Simulation summary

wurtzite BP (P63mc), (10-10) surface, 11.0 Å film
functional: GGA-PBE
remark: doubtful: it includes the strain energy of another functional's geometry
E$_{surf}$: 1.5 J/m2

ordered Ta$_{3}$Ge$_{0.5}$Si$_{0.5}$ (Pm$\bar{3}$, no. 200)
functional: r²SCAN
mean density of states in a window of roughly ±0.4 eV centred on E$_{F}$: 0.887 states/eV per atom

Hg3Li (P63/mmc)
functional: r2SCAN+SOC
mean density of states in a window of roughly ±0.4 eV centred on E$_{F}$: 0.273 states/eV per atom

rutile tin dioxide(100) surface, 9.7 Å thick
functional: HSE06
E$_{vac}$ − E$_{CBM}$: 6.3 eV
experiment: SnO2 (P42/mnm): electron affinity 4.8 eV

YSc$_{2}$N$_{3}$(010) surface (Immm, no. 71), 6.9 Å thick
functional: SevenNet-0 (machine-learned potential)
E$_{surf}$: 1.1 J/m2

SC16 GaAs (Pa-3), neutral Li interstitial, 32-atom cell
functional: GGA-PBEsol
largest displacement of a host atom: 0.343 Å

HfO2 (P42/nmc), (100) surface, 7.1 Å film
functional: revPBE
E$_{vac}$ − E$_{CBM}$: 1.7 eV
experiment: HfO2 (phase not stated): electron affinity 2.5 eV

RuNiSi$_{4}$(101) surface (P4/mmm, no. 123), 9.5 Å thick
functional: GGA-PBE
remark: doubtful: it includes the strain energy of another functional's geometry
E$_{surf}$: 1.2 J/m2

YInN$_{2}$ (Imm2, no. 44), Ti$_\text{Y}$ defect (site 3 of 4), 1 in every 8 substituted
functional: SevenNet-0 (machine-learned potential)
substitutional energy: 1.0 eV

In$_{2}$GaAlN$_{4}$(010) surface (Cm, no. 8), 8.4 Å thick
functional: PET-OMAD-S (machine-learned potential)
E$_{surf}$: 1.6 J/m2

ordered SnS$_{0.5}$Se$_{0.5}$ (P2$_{1}$/m, no. 11)
functional: rev-vdW-DF2
reciprocal of the direction-averaged inverse hole effective mass: 0.380 m_e

ordered Ga$_{0.5}$Al$_{0.5}$P(11$\bar{2}$0) surface (P3m1, no. 156), 9.6 Å thick
functional: GGA-PBE
E$_{vac}$ − E$_{CBM}$: 4.0 eV

Hf$_{2}$Zr$_{2}$TeSe$_{3}$S$_{4}$, two-dimensional crystal
functional: GGA-PBE
E$_{vac}$ − E$_{CBM}$: 5.1 eV

CoPt$_{2}$NiSi$_{2}$(11$\bar{2}$0) surface (R3m, no. 160), 3.8 Å thick
functional: GGA-PBEsol
mean density of states in a window of roughly ±0.2 eV centred on E$_{F}$: 0.785 states/eV per atom

ordered Si$_{0.75}$Ge$_{0.25}$O$_{2}$ (C2, no. 5)
functional: GGA-PBEsol
ρ$_{calc}$: 2.710 g/cm^3
average nearest-neighbour interatomic distance: 1.644 Å
a-axis lattice constant: 7.081 Å
unit cell dimension b: 7.072 Å
unit-cell parameter c: 6.971 Å
lattice parameter β (conventional cell): 90.28 deg

Ga$_{4}$PN$_{3}$ (P3m1, no. 156)
functional: GGA-PBEsol
mean density of states in a window of roughly ±0.4 eV centred on E$_{F}$: 0.062 states/eV per atom

NbW(010) surface (Cmmm, no. 65), 15.9 Å thick
functional: GGA-PBE
average nearest-neighbour interatomic distance: 2.762 Å
z$_{max}$ − z$_{min}$ of the slab's atomic positions: 13.72 Å
shortest interatomic contact: 2.684 Å

Hf$_{2}$ZrSTe$_{5}$ (Cm, no. 8)
functional: r2SCAN+D3(BJ)
ρ$_{calc}$: 6.936 g/cm^3
average nearest-neighbour interatomic distance: 2.756 Å
a-axis lattice constant: 20.35 Å
unit cell dimension b: 3.923 Å
unit-cell parameter c: 6.707 Å
lattice parameter β (conventional cell): 90.75 deg

molybdenum disilicide (MoSi$_{2}$) (Fmmm, no. 69), (110) biaxial strain, ε$_{∥}$ = +0.75%
functional: GGA-PBE
mean density of states in a window of roughly ±0.4 eV centred on E$_{F}$: 0.134 states/eV per atom

B2 CoAl (Pm-3m), Sn substituting for Al, 1 in 16
functional: GGA-PBE
remark: doubtful: it includes the strain energy of another functional's geometry
substitutional energy: 2.3 eV

RhCo(11$\bar{2}$0) surface (R$\bar{3}$m, no. 166), 3.9 Å thick
functional: GGA-PBEsol
E$_{surf}$: 2.7 J/m2

Ta$_{3}$Fe (Fm$\bar{3}$m, no. 225)
functional: r2SCAN+rVV10
net magnetic moment μ: 0.3 μ_B/atom

Mg₆SeSTe₄ (#12)
functional: GGA-PBEsol
v$_{t}$ (polycrystal): 2.829 km s⁻¹
Debye temperature from elastic constants: 326.2 K

ThCu$_{2}$(10$\bar{1}$1) surface (P6/mmm, no. 191), 10.1 Å thick
functional: r2SCAN+SOC
work function Φ: 3.2 eV

Na$_{4}$IrO$_{4}$(001) surface (I4/m, no. 87), 7.1 Å thick
functional: r²SCAN
theoretical band gap E$_{g}$: 0.8 eV

GeSi$_{2}$N$_{4}$(010) surface (P2$_{1}$/m, no. 11), 7.4 Å thick
functional: HSE06@PBE
ionisation energy: 6.7 eV

TaNb$_{2}$MoAs$_{8}$ (Cm, no. 8), Al$_\text{As}$ defect (next to 3 Nb and 2 Ta), 12.5% Al doping
functional: GGA-PBEsol
a-axis lattice constant: 13.64 Å
unit cell dimension b: 3.297 Å
unit-cell parameter c: 9.399 Å
average bond length at the dopant site (5 nearest neighbors): 2.808 Å
ΔV/V (per-atom volumes): 0.245 %

molybdenum trioxide-II (P2$_{1}$/m, no. 11), neutral V$_\text{Mo}$ defect, simulation box of 32 atoms
functional: HSE03
theoretical maximum bandgap in the neighbourhood of the Fermi energy: 1.653 eV
theoretical ε(lowest unoccupied) − ε(highest occupied): 1.367 eV
experiment: undoped MoO3 (Pnma): band gap 2.9 eV (crystalline)

Ta3Sn (Pm-3n), neutral Ta-on-Sn antisite, 32-atom cell
functional: LDA
remark: doubtful: the average over energy may be far from the value at the Fermi level itself, and can even change the other way
mean density of states in a window of roughly ±0.4 eV centred on E$_{F}$: 0.869 states/eV per atom

CuAlH$_{4}$(100) surface (Cmmm, no. 65), 11.8 Å thick
functional: PBE+D3(BJ)
work function Φ: 4.2 eV

Mo$_{4}$S$_{4}$SeTe$_{3}$ (P3m1, no. 156), vanadium incorporated on the molybdenum sublattice (next to 6 S), 25% V doping
functional: LDA+U
theoretical ε(lowest unoccupied) − ε(highest occupied): 0.000 eV

Sc$_{4}$IrCuZn$_{2}$ (R$\bar{3}$m, no. 166)
functional: r²SCAN
remark: doubtful: the average over energy may be far from the value at the Fermi level itself, and can even change the other way
mean density of states in a window of roughly ±0.4 eV centred on E$_{F}$: 0.570 states/eV per atom